Computed values

At the PET-MAD-S 1.6 (machine-learned potential) level, Pb substituting for Ti in Ti2AlN in P63/mmc (1 in 16) shows an energy of substitution of 4.94 eV.